First-principles data

- clean (100)-oriented TiN surface, reaction MoOCl4 → MoOCl3* + Cl* at a full inhibitor layer of acetylacetone (enol) (bound by Hacac → C5H7O2* + ½ H2; 3.4 per nm²), 1.78 nm² periodic slab, gas held at 10 Pa: transition-state theory on rev-vdW-DF2//r²SCAN+rVV10 (remark: not checked against measurements; each molecule is taken to wait as the bound ion; its electronic state is in doubt; the adsorbed precursor is ionized, so this holds only at about one per cell; with estimated vibrations) Arrhenius activation energy of the reaction from the adsorbed state (400 °C) 1.67 eV, log10 of the rate constant of the reaction from the adsorbed state in s⁻¹ (400 °C) -1.6, log10 of the forward rate per site in s⁻¹, ignoring the reverse reaction (400 °C) -1.6
- the gas-phase dissociative ionization e⁻ + CF3CF=CH2 → CF3CFCH + H⁺ + 2 e⁻, parent molecule: 2,3,3,3-tetrafluoropropene: PBE0-D3(BJ)//ωB97X-D3(BJ) thermochemical threshold energy at 0 K 18.43 eV
- 2H-WSe2 [P63/mmc], interstitial Ni, with the pure elements as reservoirs: rev-vdW-DF2 with HSE06 band edges (remark: a lower state may be missing; not checked against measurements) formation energy with Fermi level in mid gap 1.12 eV, most stable charge with Fermi level in mid gap 0.00 e
- amorphous Al2O3 with 7.2×10¹⁴ OH/cm², Mo(CO)6 adsorbed on a full inhibitor layer of benzotriazole (bound by benzotriazole + OH* → C6H4N3* + H2O; 3.6 per nm²), less one molecule per cell,, A = 1.11 nm² per cell: r²SCAN+rVV10 (remark: one patch of a glass that a learned potential made; the slab has a lower form) shortest distance from the molecule's C to the surface's H 2.52 Å, height of the precursor's Mo above the undisturbed layer's top heavy atom 0.0 Å, net Bader charge of the adsorbed molecule -0.05 e
- quartz (SiO2) [P3221, no. 154], O-site N neighboring O-site C (N_O–C_O), charge 0, C1 symmetry, local vibrational mode: the highest of 2, in a phonon gap: HSE06 at r²SCAN's lattice (remark: its lab check passed, but had no case like this) harmonic wavenumber 986 cm-1
- Si-substituted Pca2₁ Hf0.5Zr0.5O2, 6.25% of cation sites, no applied stress, Hf15Zr15Si2O64 quasirandom supercell (one configuration), homogeneous reversal via polar-spacer layer interchange: r²SCAN+rVV10 (remark: not checked against measurements; another path to the same state is lower) switching barrier 44.7 meV per formula unit
- aqueous [Co(C3H5O3)(H2O)5]⁺ ion, octahedral, quartet, ligand bound by 1 carboxyl O, protonated at alcohol O; ligand, in any protonation state: L-lactate: ωB97M-V/SMD//B3LYP-D4 with no outer waters HOMO energy -10.090 eV, LUMO energy (may be a diffuse state) 0.459 eV, continuum solvation energy -388.0 kJ/mol, dipole moment (about the center of mass) 17.50 D
- bare Si(100) in the p(2×2) buckled-dimer reconstruction, O atom (bonded to C, and to Si of the surface; O-C 1.31 Å, O-surface Si 1.83 Å) of intact adsorbed W(CO)6, adsorbed at an areal density of 0.85/nm²: r²SCAN on r²SCAN+rVV10 geometries (remark: at best metastable, as a reacted form is lower; less sure, as electrons probably drifted into a level that the hole pulls down) Bader charge of O (with the core hole, counting its charge) -0.82 e, adsorbate's gain of Bader electrons with the core hole (which overstates the charge transfer) 0.36
- hexagonal CdS, Mg interstitial (Mg_i): r²SCAN+rVV10 with HSE06 band edges (remark: a further charge may be stable; a lower state may be missing) highest stable charge 2 e, lowest stable charge 0.00 e
- NH3-facilitated splitting of the Si–N linkage of Si(NH2)2(OH)-NHSiH3 (a molecular model of silicon nitride) by water in aqueous media, 3 extra explicit H2O, [etchant] = 1 M, associative pathway: ωB97M-V/SMD//B3LYP-D4 (remark: this method missed its lab check; the change with temperature is unreliable; ωB97M-V's Si-N barriers are far below those from measured etch rates) Gibbs energy barrier at 80 °C (largest rise from the reactants or any minimum reached first) 69.8 kJ/mol, log10 of the Eyring rate per bond in s⁻¹ (80 °C, 1 mol/L of etchant) 2.5
- a-InGaZnO4 model prepared by cooling at 270 K/ps, O atom (bonded to 1 Ga and 2 Zn at 1.80 to 1.93 Å), non-defective cell, melt-quench realization 7: LAK on r²SCAN geometries (remark: such values missed their lab check; a learned potential made the glass) quadrupole coupling C_Q of ¹⁷O 5.16 MHz
- IrAl [Pm-3m, no. 221]: r²SCAN bulk density of states at the Fermi level 0.181 states/(eV atom)
- pair of neutral Co and Xe atoms in vacuum, lowest-energy electronic solution found, vs. two non-interacting atoms: scalar-relativistic Hartree-Fock (remark: not checked against measurements) interaction energy (2.2 Å apart) 3.649 eV, interaction energy (2.4 Å apart) 2.308 eV, interaction energy (2.6 Å apart) 1.513 eV, interaction energy (2.8 Å apart) 1.012 eV
- CH2NH2 adsorbed on Si-terminated PtSi(011) (axes b < a < c): rev-vdW-DF2 (remark: this method missed its lab check) formation energy (against CH4(g), NH3(g) and H2(g)) 0.18 eV
- NbAs [I41md, no. 109], freestanding (001) thin film (t = 1.77 nm), thickness: 12 atomic layers, termination: asymmetric (Nb on top), top-side adsorbate: ordered H at 8.3 atoms/nm², temperature: 300 K, transport axis: in-plane <100> with the lower conductance: RPBE on rescaled r²SCAN geometries (remark: not checked against measurements; functionals differ widely on its moments) ballistic conductance per width 6.28 G₀/nm, ballistic conductance per cross-sectional area 0.273 ×10¹⁵ S/m², ratio to the bulk's ballistic conductance per area 5.11, ratio to the bulk's conductivity (at the same constant relaxation time) 3.31, ratio to the clean film's ballistic conductance (along the same crystal direction) 1.01
- the reaction CCHCH(O)CHC* → CCHCHCHC* + O* on Ir(111): harmonic transition-state theory on optB88-vdW//rev-vdW-DF2 (remark: the same calculation in rev-vdW-DF2 missed its lab check on barriers) log10 of the forward rate constant in s⁻¹ (200 °C) 8.4, log10 of the forward rate constant in s⁻¹ (300 °C) 9.3, log10 of the forward rate constant in s⁻¹ (400 °C) 10.0, log10 of the backward rate constant in s⁻¹ (300 °C, per site at unit coverages) 1.1
- (010)-oriented monoclinic HfO2 between two (001)-oriented TiN electrodes with O added at an areal density of 3.7 nm⁻², O atom (bonded to 3 Hf at 2.08 to 2.27 Å; 2.3 Å from the defect's centre; 4.7 Å into the monoclinic HfO2(010) from the electrode's outer plane) at an O vacancy (4.3 Å into the monoclinic HfO2(010) from the electrode's outer plane) in a stack: PBEsol ΔSCF on r²SCAN geometries (remark: atoms' shifts narrowly missed their lab check; one small model of the interface; includes a wider rearrangement of the stack) core-level O 1s binding-energy shift (relative to the same atom without the defect) -0.04 eV, initial-state part of the O 1s shift (relative to the same atom without the defect) 0.12 eV, final-state (screening) part of the O 1s shift (relative to the same atom without the defect) -0.16 eV
- β-Si3N4(0001) with 6.0 NH2 and 6.0 NH per nm², band of the bend of NH bonded to two Si (mixed with the antisymmetric Si-N stretch of NH bonded to two Si; the higher in wavenumber of 2 such; 9 modes per cell), 1.5 nm² cell: GGA-PBEsol (remark: such values missed their lab check in r2SCAN+rVV10) harmonic wavenumber (intensity-weighted mean) 1186 cm-1
- solid Rh(hfac)(C2H4)2, 4 formula units per primitive unit cell of the Pnma molecular crystal: r²SCAN+rVV10//rev-vdW-DF2 (remark: the same calculation in rev-vdW-DF2 missed its lab check on differences between like compounds) static sublimation energy (no vibrations) 108.2 kJ/mol, sublimation enthalpy at 298 K 102.7 kJ/mol
- (0001)-oriented graphite, one impact of a neutral 14 eV Ar atom, incidence angle 45° from the surface normal, impact parameters 2.00 and 1.01 Å to two top-layer C atoms, slab at 0 K, depth measured from the topmost host atom, positive inward: r²SCAN molecular dynamics (remark: one trajectory, not a mean) depth of the projectile (at 1.3 fs) -3.45 Å, depth of the projectile (at 9.2 fs) -2.99 Å, depth of the projectile (at 17.2 fs) -2.54 Å, depth of the projectile (at 25.3 fs) -2.10 Å, depth of the projectile (at 34.4 fs) -1.74 Å, depth of the projectile (at 38.6 fs) -1.65 Å
- layered hexagonal GaN alloyed with La (16.7% of the cation sublattice), flat layers imposed, epitaxially strained to the (0001) plane of the wurtzite phase at -1% biaxial strain, single Ga40La8N48 SQS: r²SCAN (remark: not checked against measurements) energy relative to the wurtzite film 449.2 meV per formula unit
- 2H-WS2 [P63/mmc, no. 194], W-site K (K_W), under the most favourable growth conditions for the dopant, Δμ_K = -2.6 eV and Δμ_W = -2.74 eV relative to the elemental phases: r²SCAN+rVV10 with HSE06 band edges (remark: the defect may not keep this charge in a larger cell; not checked against measurements) formation energy with Fermi level at valence band top (charge +1) 7.49 eV
- pristine Co(0001), reaction [C5H14NSi]* + Ru(EtCp)2 → EtCp* + [C5H14NSi]Ru(EtCp)* (Ru(EtCp)2 = bis(ethylcyclopentadienyl)ruthenium) at a full inhibitor layer of (dimethylamino)trimethylsilane (bound by SiMe3(NMe2) → SiC5H14N* + ½ H2; 2.0 per nm²), less one molecule per cell,, A = 1.47 nm² per cell: rev-vdW-DF2//r²SCAN+rVV10 (remark: not checked against measurements; from a constrained structure, not a true saddle) transition-state energy (relative to the separated reactants) 2.92 eV, activation barrier (from the adsorbed state) 4.05 eV
- gaseous MnO, name: manganese monoxide: ωB97M-V//ωB97X-D3(BJ) (remark: spin-contaminated) vertical ionization energy 8.66 eV